ThFe2GeC [Cmcm]; r²SCAN; formation energy -0.4 eV/atom
NiBe3O [P-4m2]; PBEsol; formation energy -1.3 eV/atom